rVV10 run on PdCoNi2Ge2 in P-6m2 finished: E_form = -0.09 eV atom⁻¹
r2SCAN+SOC run on Fr3HI2 in No. 164 finished: E_form = -1.25 eV atom⁻¹
TPSS run on Pd2InSn in No. 47 (remark: doubtful: it includes the strain energy of another functional's geometry) finished: E_form = -0.35 eV atom⁻¹
PET-MAD-S 1.6 (machine-learned potential) run on SrPbCl6 in No. 148 finished: E_form = -1.54 eV atom⁻¹
rMS-RPBEl run on Bi2Se2Te in I4/mmm (remark: doubtful: it includes the strain energy of another functional's geometry) finished: E_form = 0.05 eV atom⁻¹; vs expt.: Bi2Se2Te (R-3m): formation enthalpy = -128 kJ/mol
HSE run on ordered Cd0.4Hg0.6S0.8Se0.2 in No. 44 finished: E_form = -0.43 eV atom⁻¹
PET-OMat-S (machine-learned potential) run on Nb4Ge4BiSb3 in No. 107 finished: E_form = -0.27 eV atom⁻¹
GGA-PBEsol run on Sr8Te3SeH8 in No. 12 finished: E_form = -1.07 eV atom⁻¹
BLYP run on Zr2NbSb in P4/mmm (remark: doubtful: it includes the strain energy of another functional's geometry) finished: E_form = -0.25 eV atom⁻¹
GGA-PBEsol run on FePt5 in No. 65, ferromagnetic finished: E_form = -0.14 eV atom⁻¹
r2SCAN+rVV10 run on ordered RuOBr0.5Cl1.5 in No. 5 finished: E_form = -0.95 eV atom⁻¹
PET-OMAD-S (machine-learned potential) run on CaGeTe2 in No. 74 finished: E_form = -0.81 eV atom⁻¹